Calculated properties

Within OFR2, H<sub>6</sub>K<sub>2</sub>NiPd (space group #164) is found to have a formation energy of -0.24 eV/atom.

Ag<sub>2</sub>Al<sub>6</sub>NiRu (space group #38) was studied in PBEsol, where its formation energy equals -0.26 eV/atom.